First-principles data

| compound | symmetry | theory | result |
|---|---|---|---|
| NaLa₂InS₅ | #36 | r²SCAN | formation energy -1.85 eV atom⁻¹ |
| SrPd₅Bi₂ | #71 | r²SCAN | magnitude of the Bi quadrupole coupling constant 396 MHz; max. NQR freq. (Bi) 61.5 MHz |